{"compound": "Sb substituting for one Ru atom 3.9 Å beneath the stepped Ru(10-15) surface", "method": "rev-vdW-DF2", "height of Sb above the clean surface's top atoms [Å]": -3.83, "displacement of Sb from the lattice site [Å]": 0.06, "distance from Sb to the nearest Ru [Å]": 2.71, "Bader charge of Sb [e]": 0.47, "largest displacement of a host atom [Å]": 0.15}
{"compound": "gas-phase reaction BiMe2I → BiMe2 + I", "method": "r2SCAN-D4//PBE0-D3(BJ)", "remark": "not checked against measurements", "bond dissociation enthalpy at 298 K [kJ/mol]": 220.1}
{"compound": "P21/c-HfO2", "system": "film constrained in plane to the (101) net of the polar phase, biaxially strained by +3%, in its own energetically favored orientation", "method": "PBEsol", "remark": "not checked against measurements", "shortest edge of the pseudocubic cell [Å]": 4.982, "middle edge of the pseudocubic cell [Å]": 5.119, "longest edge of the pseudocubic cell [Å]": 5.168}
{"compound": "L21 Ni2NbAl", "method": "r²SCAN", "remark": "not checked against measurements; the lattice has imaginary phonons at 295 K in one or more functionals", "Fermi surface area summed over both spins [Å⁻²]": 24.3, "mean Fermi velocity [×10⁵ m/s]": 3.89, "density of states at the Fermi level [states/(eV atom)]": 0.535}
{"compound": "IrF3* on Ir(111)", "method": "r2SCAN+rVV10//rev-vdW-DF2", "remark": "the same calculation in rev-vdW-DF2 missed its lab check on binding energies", "harmonic free energy of adsorption at 10 Pa (200 °C) [eV]": -3.12, "harmonic free energy of adsorption at 10 Pa (300 °C) [eV]": -2.83, "harmonic free energy of adsorption at 10 Pa (400 °C) [eV]": -2.54}
{"compound": "initially bare Pt(111), after adsorbing 30.0 H per nm²", "system": "0.80 nm² cell", "method": "r2SCAN+rVV10", "remark": "a rebuilt layer, which a real surface needn't reach; from a provisional projection; r2SCAN+rVV10's magnetism here may be an artefact", "mean ICOHP of the intact back bonds to Pt before the modification (lifted surface Pt bonded to 6 H of the added atoms) [eV]": -1.17, "mean ICOHP of the intact back bonds to Pt after the modification (lifted surface Pt bonded to 6 H of the added atoms) [eV]": -0.69}
{"compound": "hydroxylated m-ZrO2(-111) with 4.5 bridging OH/nm²", "system": "reaction O-H* + Ru(EtCp)2 → O-Ru(EtCp)* + EtCpH (Ru(EtCp)2 = bis(ethylcyclopentadienyl)ruthenium) at a full inhibitor layer of bis(dimethylamino)dimethylsilane (bound by SiMe2(NMe2)2 + H* → SiC4H12N* + C2H7N; 2.3 per nm²), less one molecule per cell,, 1.33 nm² of surface per supercell", "method": "rev-vdW-DF2//r2SCAN+rVV10", "remark": "not checked against measurements", "transition-state energy (relative to the separated reactants) [eV]": 1.65, "activation barrier (from the adsorbed state) [eV]": 2.65, "shift of the transition-state energy by the inhibitor (inhibited less uninhibited surface, each at its best site) [eV]": 0.77, "reaction energy (from the separated reactants to the adsorbed products) [eV]": 0.77, "reaction energy (from the separated reactants to the separated products) [eV]": 0.88}
{"compound": "TiAlN2", "space_group": "I4_1/amd", "system": "Pt atom occupying a N lattice site, chemically ordered alloy", "method": "optB86b-vdW on r2SCAN geometries", "remark": "not checked against measurements", "solution energy (against bulk Pt and N2) [eV]": 8.11}